Computed values

wurtzite AlN (P63mc), -4.5% uniaxial strain along [11-20], other dimensions held
functional: r²SCAN
electron effective mass: 0.32 m_e

GeBiGaS4 (I-4m2), at 1 GPa
functional: PBE
lattice constant a: 5.444 Å
lattice constant c: 10.40 Å
density: 5.167 g/cm³
mean distance to the nearest neighbour: 2.575 Å
shortest distance from S to its first shell of neighbours: 2.375 Å
longest distance from S to its first shell of neighbours: 2.729 Å

Cd3 Se4 Zn1 (P3m1), +4.5% uniaxial strain parallel to [11$\bar{2}$0]
functional: PW91
calculated smallest direct gap: 0.595 eV

Al1 Ga1 N2 (Pmn2$_{1}$)
functional: GW (G0W0 from PBEsol)
calculated smallest direct gap: 4.119 eV

titanium nitride (Fm$\bar{3}$m), fixed HfN cell
functional: PET-MAD-S 1.6 (machine-learned potential)
remark: without LO-TO splitting
highest zone-center phonon: 330 cm-1

Mn2 S1 Te1 (Cm), fixed Cd$_{2}$STe cell
functional: PBE
calculated band gap: 0.3 eV

Cd1 Se3 Te4 Zn6 (R3m)
functional: r²SCAN
calculated smallest direct gap: 0.571 eV

Ag3 Cs5 (P3m1)
functional: PBEsol
remark: doubtful: it includes the strain energy of another functional's geometry
formation energy: 0.2 eV/atom